Computed values

When SnCr4S8 (F-43m, #216) is calculated with r²SCAN, the largest atomic moment is 2.67 μB, the magnetisation is 0.00 T and the lead of parallel spins over the best other order is -5 meV per magnetic atom.
We ran r²SCAN on HfScN2 (P63/mmc, #194) (remark: the magnetic order is undecided) and found that its largest atomic moment is 0.06 μB, its magnetisation is 0.05 T and its size of the spin polarisation at Fermi level is 21 %.
When Cu3Se2O6F2 (C2/m, #12) is calculated with r²SCAN+U+rVV10, the largest atomic moment is 0.74 μB, the magnetisation is 0.00 T and the lead of parallel spins over the best other order is -40 meV per magnetic atom.
When V2Sc4O9 (P-3c1, #165) is calculated with r²SCAN (remark: the magnetic order is undecided), the largest atomic moment is 1.48 μB and the magnetisation is 0.28 T.